CoMgO₇P₂ in C2
functional: r2SCAN+U
energy separation to the next valence band of the same spin: 0.17 eV

Cs3TlCa2Br9 in P-3m1
functional: r2SCAN+rVV10
energy separation to the next valence band of the same spin: 1.16 eV

Ag₂CeCl₈Rb in P1̄
functional: r2SCAN+rVV10
energy separation to the next valence band of the same spin: 0.02 eV

B₂BaNiO₅ in P1
functional: r2SCAN+U
energy separation to the next valence band of the same spin: 0.30 eV

SrEuBr2F2 in P4mm
functional: r2SCAN+rVV10
energy separation to the next valence band of the same spin: 0.00 eV

NaTlFe2Cl8 in C2/m
functional: r2SCAN+U+rVV10
energy separation to the next valence band of the same spin: 0.00 eV

MgMnSe₂ in P4/mmm
functional: DFT-r2SCAN
energy separation to the next valence band of the same spin: 0.00 eV

HgFeHF6 in P1
functional: r2SCAN+U
energy separation to the next valence band of the same spin: 0.27 eV

CoCrMg₃₀O₃₂ in P4/mmm
functional: r2SCAN+U
energy separation to the next valence band of the same spin: 0.07 eV
energy separation between the spin-up and spin-down valence-band maxima: 0.72 eV

BrCoO₄Tc in P1̄
functional: r2SCAN+U+rVV10
energy separation to the next valence band of the same spin: 0.01 eV

NiGa2GeO6 in C2/c
functional: r2SCAN+U
energy separation to the next valence band of the same spin: 0.00 eV

BaMoO3 in C2221
functional: r2SCAN+U
energy separation to the next valence band of the same spin: 0.00 eV

Sr3LaMn2Ti2O12 in P1
functional: r2SCAN+U
energy separation to the next valence band of the same spin: 0.93 eV

Rb3TlNp2Se6 in C2/m
functional: r2SCAN+rVV10
energy separation to the next valence band of the same spin: 0.36 eV

Na3MnSiO4(CO3) in P21/m
functional: r2SCAN+U
energy separation to the next valence band of the same spin: 0.00 eV

CsF₅MnOTi in Imma
functional: r2SCAN+U
energy separation to the next valence band of the same spin: 0.00 eV

Cs₂GdLaS₄ in P3̄m1
functional: r2SCAN+rVV10
energy separation to the next valence band of the same spin: 0.00 eV

Y5Nb2O12 in C2/m
functional: DFT-r2SCAN
energy separation to the next valence band of the same spin: 2.07 eV

CeCl₈InK₂ in P2/m
functional: r2SCAN+U
energy separation to the next valence band of the same spin: 1.70 eV
energy separation between the spin-up and spin-down valence-band maxima: 1.70 eV

CoGeLa₂O₆ in P2₁/c
functional: r2SCAN+U
energy separation to the next valence band of the same spin: 0.01 eV

CuGdRaS₃ in Cmcm
functional: DFT-r2SCAN
energy separation to the next valence band of the same spin: 0.06 eV

AgGeO₆Te in C2/c
functional: DFT-r2SCAN
energy separation to the next valence band of the same spin: 0.04 eV

CrHfLiSe₄ in P2/m
functional: DFT-r2SCAN
energy separation to the next valence band of the same spin: 0.01 eV

F₃Rb₂ in Cmc2₁
functional: DFT-r2SCAN
energy separation to the next valence band of the same spin: 0.00 eV
energy separation between the spin-up and spin-down valence-band maxima: 0.23 eV

Cl₅CrRb₂ in P4/mmm
functional: r2SCAN+U+rVV10
energy separation to the next valence band of the same spin: 0.16 eV

Ca₃Fe₂O₁₂W₂ in Pm
functional: r2SCAN+U
energy separation to the next valence band of the same spin: 0.00 eV

Cl₉Cs₃Fe₂ in P3̄m1
functional: r2SCAN+U+rVV10
energy separation to the next valence band of the same spin: 0.00 eV

I₆Li₂Pu in P3̄1m
functional: r2SCAN+rVV10
energy separation to the next valence band of the same spin: 0.05 eV

KMnO₈S₂ in C2/m
functional: r2SCAN+U
energy separation to the next valence band of the same spin: 0.41 eV

F₇RuTm in P2₁/m
functional: DFT-r2SCAN
energy separation to the next valence band of the same spin: 0.70 eV

BaMnS₃Sr in Cmcm
functional: r2SCAN+rVV10
energy separation to the next valence band of the same spin: 0.00 eV

Fe₂O₇P₂ in C2/m
functional: r2SCAN+U
energy separation to the next valence band of the same spin: 0.00 eV